Simulation summary

W vacancy near the interface of a-HfO2 on single-layer WSe2, 3.2 Å into the monolayer WSe2 from interface 2, at a site bonded to 6 Se, Fermi level at the VBM of monolayer WSe2, against bcc W; r2SCAN+rVV10 (remark: one site in one model; not checked against measurements); formation energy (charge +1) 5.40 eV; formation energy (charge 0) 5.17 eV
polar orthorhombic (Pca2_1) Hf0.5Zr0.5O2, Ga on 3.12% of cation sites, Sc on 3.12% of cation sites, compensating O vacancies on 1.56% of O sites, fully relaxed (zero stress), one Hf15Zr15GaScO63 SQS realization, single ferroelectric domain, Voigt axes 1 ∥ long lattice vector and 3 ∥ P counted from fluorite; DFT-LDA (remark: not checked against measurements); elastic constant C11 386 GPa; elastic constant C22 399 GPa; elastic constant C33 394 GPa; elastic constant C23 138 GPa; elastic constant C13 127 GPa; elastic constant C12 162 GPa
anatase TiO2 supercell of 16 formula units with 1 La and 1 P substituting for Ti, lowest-energy arrangement identified, zero stress, space group P1, ideal anatase setting with a ≤ b, monodomain, clamped (constant-strain) response at 0 K; r2SCAN+rVV10 with PBEsol's Born charges and ε∞ (remark: this method missed its lab check; the cell is polar, so this may be a frozen ferroelectric's response); mean static permittivity 39.0; static permittivity along a 40.0; static permittivity along b 50.2; static permittivity along c 26.9
reaction chd* → cyclo[CH2CHCHCHCHCH]* + H* on Ru(0001) precovered with 0.6 cymene per nm², 1.59 nm² cell, chd: 1,3-cyclohexadiene, cymene: p-cymene; rev-vdW-DF2 (remark: this method missed its lab check on clean surfaces' barriers; any barrier to entering the layer is left out; the top lies below the separated reactants or products); energy of the transition state relative to the gas-phase reactant -2.21 eV
germanium (100) surface in the 2×1 reconstruction with one bromine atom at each end of every dimer, etch step (*Ge)2(*GeBr)GeBr + HF(g) → (*Ge)2GeBrF + *GeHBr (HF breaking the Ge-Ge dimer bond), periodic slab with a lateral area of 1.28 nm²; rev-vdW-DF2//r2SCAN+rVV10 (remark: not checked against measurements); adsorption energy before reaction (negative if bound) -0.23 eV; reaction energy (from the separated reactants to the product) 0.56 eV; reaction energy (from the separated reactants to the product, at the best site found) 0.41 eV
Si2N2O (Cmc21), B on Si's site next to F on O's site, charge -1, spin 1/2, about C1 symmetry, nucleus: Si with 1 F at 1.69 Å and 3 N at 1.79 to 1.91 Å, with the most spin; HSE06 hybrid DFT (remark: this charge is never the stable one; the isotropic part lacks core polarization); principal ²⁹Si hyperfine value (smallest in size) -968 MHz; principal ²⁹Si hyperfine value (middle in size) -977 MHz; principal ²⁹Si hyperfine value (largest in size) -1106 MHz
GaAs, gallium vacancy neighboring interstitial hydrogen, spin magnetic moments of 2 and 1 μB in charge states 0 and -1, respectively; DD-r2SCAN + one-dimensional multiphonon theory with HSE06 coupling (remark: the spin is unsure; from an extrapolated curve; near or past the s-wave limit, so it only shows fast capture; such values missed their lab check badly, and real capture can be far faster); direct multiphonon capture cross-section at 300 K (hole capture at charge -1) 2.6e-13 cm²
amorphous In-Ga-Zn oxide (In:Ga:Zn = 2:3:1), O atom (neighbours Zn at 1.98 Å (which has 5 O), In at 2.14 Å (6 O), In at 2.22 Å (4 O), In at 2.35 Å (6 O); 3.53 Å from the defect) at an O vacancy (charge 0; the missing O was bonded to 1 In, 1 Ga and 1 Zn; nearest metals In at 1.8 Å, Ga at 2.0 Å, Zn at 2.2 Å, In at 3.3 Å and In at 3.5 Å); r2SCAN ΔSCF (remark: not checked against measurements; a learned potential made the glass; includes a lasting rearrangement of the glass); core-level O 1s binding-energy shift (relative to its element's mean in the defect-free film) -0.46 eV
decomposition of surface-bound CH3OH to surface-bound CH3O and hydrogen adatom on Rh(100); RPBE//rev-vdW-DF2 (remark: not checked against measurements); reaction energy (each species adsorbed separately) -0.13 eV
TaC(100)-supported Sn_4 cluster (bare support), most favorable adsorption geometry found, cluster unreacted with the surface; DFT (PBEsol) (remark: the same calculation in r2SCAN+rVV10 missed its lab check); binding energy per atom against isolated adatoms (positive if bound) 0.07 eV; energy to detach one atom as an isolated adatom 0.06 eV; energy to split into adsorbed clusters of 2 and 2 atoms -0.03 eV
rutile GeO2 (P42/mnm) with Ti on 2.08% of the Ge sites (7.5×10²⁰ cm⁻³), periodic array of neutral dopants, at the undoped r2SCAN lattice, no spin-orbit coupling; LAK on r2SCAN geometries (remark: not checked against measurements); computed mean energy of the impurity band in the gap (above the valence band edge) 2.90 eV; computed bottom of the impurity band in the gap (above the valence band edge) 2.90 eV; computed top of the impurity band in the gap (above the valence band edge) 2.90 eV; filling of the impurity band in the gap 0.0 %; share on Ti of the impurity band in the gap 86 %; share on Ti's neighbors of the impurity band in the gap 2 %
loss of C2H5 from adsorbed Al(C2H5)3, giving Al(C2H5)2* and C2H5*, on Al-terminated Al3Ti(110) already carrying 2.9 N(CH3)2 per nm², simulation cell of 1.4 nm² in the surface plane; optB88-vdW//rev-vdW-DF2 (remark: the same calculation in rev-vdW-DF2 missed its lab check on clean surfaces' barriers; it may split as it lands); activation barrier from the adsorbed reactant 0.48 eV
gaseous SnHCl, name: chlorohydridotin; binary-encounter-Bethe (BEB) theory on G0W0 levels//ωB97X-D3(BJ) (remark: not checked against measurements); total electron-impact ionization cross section at 70 eV 8.54 Å²; total electron-impact ionization cross section at 100 eV 7.83 Å²; total electron-impact ionization cross section at 200 eV 5.70 Å²; total electron-impact ionization cross section at 500 eV 3.13 Å²; total electron-impact ionization cross section at 1000 eV 1.84 Å²
rutile SnO2, carbon at the oxygen position, net spin moment: 1 μB for charge +5, 0 μB for charge +4, metastable defect configuration for charge +5; DD-r2SCAN (remark: it has rearranged away from the named sites; one charge is never the lowest (negative U); the same atoms are lower as another defect; an unsure charge correction); transition level above valence band (+5/+4) 1.31 eV; transition level below conduction band (+5/+4) 2.68 eV
amorphous Ga-Zn mixed oxide with a molar Ga-to-Zn ratio of 5:1, O atom (neighbours Ga at 1.84 Å (which has 4 O), Ga at 1.87 Å (4 O), Ga at 1.97 Å (5 O); 3.14 Å from the defect) at an O vacancy (charge +2; the missing O was bonded to 3 Ga; nearest metals Ga at 1.5 Å, Ga at 2.0 Å, Ga at 2.8 Å, Ga at 3.0 Å and Ga at 3.4 Å), broadening of 1 eV, energy axis shifted so the ZnO peak matches experiment; LAK with a full core hole on r2SCAN geometries (remark: such values missed their lab check; a learned potential made the glass); onset of the O K-edge absorption (where the cross-section reaches 0.25 Mb) 532.90 eV; centroid of the O K-edge absorption (over 528 to 548 eV) 538.80 eV; peak energy of the O K-edge absorption (1st of 3 peaks) 534.5 eV; peak energy of the O K-edge absorption (2nd of 3 peaks) 536.3 eV; peak energy of the O K-edge absorption (3rd of 3 peaks) 537.8 eV
BAs (F-43m, #216), uniaxial tension along [100] superimposed on a constant hydrostatic tensile stress of 2 GPa, other stress components relaxed, stress and strain relative to the hydrostatic state; r2SCAN meta-GGA; volume change (at 1% tensile strain) 0.7 %; volume change (at 2.5% tensile strain) 1.7 %; volume change (at 5% tensile strain) 3.6 %; volume change (at 7.5% tensile strain) 5.5 %; volume change (at 10% tensile strain) 7.7 %; volume change (at 12.5% tensile strain) 9.9 %
Nb4N3 (I4/mmm, #139), interstitial chlorine, P_Cl2 = 1 bar, solid solution only, compounds not considered; r2SCAN+rVV10 on rescaled r2SCAN geometries (remark: not checked against measurements); log10 of the solubility in Cl atoms per host atom (100 °C) -37.6; log10 of the solubility in Cl atoms per host atom (400 °C) -23.3; log10 of the solubility in Cl atoms per host atom (800 °C) -16.6
silicon dangling bond backed by two Si and one Ge near the interface of HfO2/SiO2 on Si0.75Ge0.25(001) biaxially strained to Si, 0.4 Å into the Si0.75Ge0.25 from interface 1, the upper (001) face of Si0.75Ge0.25 against SiO2, total charge 0, reaction: Si-H + H2O → Si-OH + H2; HSE06 hybrid DFT (remark: one path at one site in one model; not checked against measurements); energy of the transition state relative to the neutral passivated site alone and H2O in the gas 1.54 eV
low-cristobalite SiO2(101) carrying 4.9 single (Q³) SiOH groups per 100 Å², reaction O-Si(OEt)3* + N2H4 → O-Si(OEt)2(NHNH2)* + EtOH (co-reactant's ligand exchange; following O-H* + Si(OEt)4 → O-Si(OEt)3* + EtOH; the grafted Si is bonded to one O of the surface), periodic cell with a 1.63 nm² cross section; HSE06-D3(BJ)//r2SCAN+rVV10; computed gap of the thin slab with its surface states (before the step) 7.08 eV; highest occupied level of the slab (before the step, relative to vacuum) -7.99 eV; lowest unoccupied level of the slab (before the step, relative to vacuum) -0.90 eV; computed gap of the thin slab with its surface states (at the transition state) 6.37 eV; computed gap of the thin slab with its surface states (after the step, with any gaseous product gone) 6.48 eV; highest occupied level of the slab (after the step, with any gaseous product gone, relative to vacuum) -7.22 eV
amorphous indium gallium zinc oxide with an atomic ratio of In:Ga:Zn = 1:1:4, O atom (bonded to 1 Ga and 3 Zn; 3.67 Å from the defect) at interstitial H (charge -1; as a hydroxyl; nearest metals Zn at 2.3 Å, Zn at 2.5 Å, Zn at 2.5 Å, Zn at 2.6 Å and Zn at 2.9 Å); LAK on r2SCAN geometries (remark: such values missed their lab check; a learned potential made the glass; metals trap two of the electrons, and in HSE06 such forms are almost never as stable as charge +1; includes a lasting rearrangement of the glass); quadrupole coupling C_Q of ¹⁷O -1.86 MHz
amorphous indium gallium zinc oxide with an atomic ratio of In:Ga:Zn = 5:1:3, H atom (neighbours Zn at 1.73 Å (which has 4 O), Zn at 1.94 Å (4 O), In at 2.27 Å (5 O); nearest O at 2.54 and 2.55 Å) at interstitial H (charge -1; as H on metal; nearest metals Zn at 1.7 Å, Zn at 1.9 Å, In at 2.3 Å, Ga at 2.4 Å and Zn at 3.1 Å); r2SCAN meta-GGA (remark: such values missed their lab check, which had only other elements; a learned potential made the glass; usually not the lowest form at this charge; the sign means little, as η is near 1); quadrupole coupling C_Q of ²H 0.027 MHz; field-gradient asymmetry η 0.94
an As vacancy near the interface of Al2O3 on In0.5Ga0.5As(110), 7.1 Å into the In0.5Ga0.5As from interface 1, the upper (110) face of In0.5Ga0.5As against Al2O3, at a site bonded to 2 Ga + 2 In; HSE06 hybrid DFT (remark: one site in one model); net spin moment (charge state 0) 1 μB; shortest distance across the vacancy, In-In (charge state 0) 3.11 Å; largest Hirshfeld spin of one atom, on Ga (charge state 0) 0.26 μB
iodine-assisted abstraction N2H4* + I* → NH2NH* + HI* on Mo(321) precovered with 5.4 I per nm², simulation cell of 1.11 nm² in the surface plane; r2SCAN+rVV10//rev-vdW-DF2 (remark: the same calculation in rev-vdW-DF2 missed its lab check on clean surfaces' barriers; the layer rearranges into a higher form than its reference, and a lower one may exist; it binds differently on the clean surface); energy of the transition state less that on the clean surface, both relative to the gas 1.58 eV
reaction WOF4 + CH3C(O)OH → WO(CH3C(O)O)F3 + HF in the gas phase; collision-limit rate theory on r2SCAN-D4//ωB97X-D3(BJ) (remark: the same calculation in ωB97M-V missed its lab check on rates; no saddle was found, and the real rate may be far lower; a second search found a slower path, over a saddle); log10 of an upper bound on the rate constant in cm³ molecule⁻¹ s⁻¹ (100 °C, high-pressure limit) -11.8; log10 of an upper bound on the rate constant in cm³ molecule⁻¹ s⁻¹ (200 °C, high-pressure limit) -11.5; log10 of an upper bound on the rate constant in cm³ molecule⁻¹ s⁻¹ (300 °C, high-pressure limit) -11.3; log10 of an upper bound on the rate constant in cm³ molecule⁻¹ s⁻¹ (400 °C, high-pressure limit) -11.1